Simulation summary

crystal; symmetry; case; functional; remark; result; observed
Cu3Au-type MnNi3; -; (111) surface plane, 8.1 Å slab; DFT (PBEsol); -; "density of states within about 0.2 eV of the Fermi level 1.260 states/eV per atom; spin polarisation near the Fermi level -9.63 %; largest spin moment on one atom 3.402 μB"; -
monoclinic Cd6ZnTe7; Cm; -; MACE-MPA-0 (machine-learned potential); -; bulk modulus 35 GPa; -
TiWAl2Sn2; Cc; -; DFT (PBEsol); -; "density 7.413 g/cm³; mean distance to the nearest neighbour 2.699 Å; lattice constant a 9.219 Å; lattice constant b 5.509 Å; lattice constant c 10.26 Å; β of the conventional cell 115.9 °"; -
cubic palladium; Fm-3m; (110) surface plane, 11.1 Å slab; DFT (PBE); -; surface energy 1.7 J/m²; Pd (fcc, Fm-3m): mean surface energy 2.1 J/m²
hexagonal W3MoSe8; P-6m2; substitutional I impurity at the Se site (I_Se) (site 1 of 4), 1 out of 24; PBE0; -; "computed widest gap near the Fermi level 0.621 eV; computed gap between filled and empty levels 0.000 eV"; -
monoclinic Zr3Si3N8; Pm; -; DFT (PBEsol); -; volume 13 Å³ per atom; -
rhombohedral GeSi7; R3; substitutional As impurity at the Si site (As_Si) (site 1 of 3), -1.5% equibiaxial strain in (0001) ∥ cubic {111}, replacing 1 in every 28; DFT (PBE); -; substitution energy 0.2 eV; -
rhombohedral Sn5SSe4; R-3m; (11-20) surface plane, 4.2 Å slab; DFT (PBEsol); -; surface energy 0.2 J/m²; -
monoclinic Ag4GeCS6; Cm; -; DFT (PBE); -; electron effective mass 0.52 electron masses; -
tetragonal WGeSi; P4/mmm; substitutional Sn impurity at the Ge site (Sn_Ge), 1 out of 8; DFT (PBE); doubtful: it includes the strain energy of another functional's geometry; substitution energy 1.3 eV; -
Ga2AlBAs4; P3m1; -; DFT (PBEsol); -; formation energy -0.1 eV per atom; -
cubic BaPtP; P213; substitutional K impurity at the Ba site (K_Ba), 12.5% K substitution; DFT (PBE); -; "lattice constant a 6.586 Å; mean distance from the doped site to its 20 nearest neighbours 3.690 Å; change in volume per atom -0.478 %"; -